vacancy of Te beside a vacancy of Te across the layer in free-standing monolayer 2H-MoTe2
functional: r²SCAN+rVV10
ground-state charge for electron chemical potential at midgap: 0.00 e

interstitial Te inside the layer in free-standing monolayer 2H-WTe2
functional: dielectric-dependent range-separated hybrid r²SCAN
remark: a charge is only barely stable
ground-state charge for electron chemical potential at midgap: 0.00 e
highest accessible stable charge state q: 2 e
most negative stable charge state: -1 e

Cl on Se's site beside a vacancy of Se in the same plane in free-standing monolayer 2H-WSe2
functional: hybrid DFT (HSE06)
ground-state charge for electron chemical potential at midgap: 0.00 e
highest accessible stable charge state q: 1 e
most negative stable charge state: -1 e

interstitial vanadium inside the layer in free-standing monolayer 2H-MoS2
functional: hybrid DFT (HSE06)
ground-state charge for electron chemical potential at midgap: 0.00 e
highest accessible stable charge state q: 1 e
most negative stable charge state: -1 e

monolayer puckered GeS (free-standing) containing P_S
functional: dielectric-dependent range-separated hybrid r²SCAN
ground-state charge for electron chemical potential at midgap: -1 e
highest accessible stable charge state q: 1 e
most negative stable charge state: -1 e

S substituting for Se in free-standing monolayer 2H-MoSe2
functional: r²SCAN+rVV10
ground-state charge for electron chemical potential at midgap: 0.00 e

Hf_W + H adatom pair in a suspended 2H-WS2 monolayer
functional: rev-vdW-DF2
ground-state charge for electron chemical potential at midgap: -1 e

O_Se substitutional impurity in unsupported Janus monolayer WSSe with 2H structure
functional: rev-vdW-DF2
ground-state charge for electron chemical potential at midgap: 0.00 e